Simulation summary

triclinic C12H26Br2CaN6O8 [P-1, triclinic] by r2SCAN + SOC -> valence-band spin splitting 0.00 meV, valence-band spin-splitting coefficient α 0.00 eV Å, spin-orbit-induced spin splitting in the conduction band 0.00 meV, linear spin-splitting coefficient of the conduction band 0.00 eV Å
K4InI5 [I4/mmm] by r2SCAN + SOC -> valence-band spin splitting 0.00 meV, valence-band spin-splitting coefficient α 0.00 eV Å, spin-orbit-induced spin splitting in the conduction band 0.00 meV, linear spin-splitting coefficient of the conduction band 0.00 eV Å